First-principles data

Task: estimate the GGA-PBEsol result for P on the As site in tetragonal Cu2AuAsS4 in P-42m (1 in every 4 substituted).
Answer: unit cell dimension a 5.402 Å, unit-cell edge length c 5.184 Å, mean dopant-site bond length (CN = 4) 2.110 Å and lattice volume change on a per-atom basis -1.272 %

Task: estimate the r²SCAN result for rhombohedral ordered Cd0.4Hg0.2Zn0.4S in R3m.
Answer: unit cell dimension a 4.005 Å and unit-cell edge length c 49.87 Å

Task: estimate the PBE+D3(BJ) result for trigonal ordered InSe0.5S0.5 in P3m1.
Answer: unit cell dimension a 3.958 Å and unit-cell edge length c 16.35 Å

Q: What does GGA-PBE give for P on the O site (site 1 of 2) in tetragonal ordered Hf0.5Zr0.5SiO4 in I-4 (1 in every 16 substituted)?
A: The unit cell dimension a is 4.859 Å, the unit-cell edge length c is 10.81 Å, the mean dopant–nearest-neighbour distance is 2.171 Å and the lattice volume change on a per-atom basis is 6.109 %.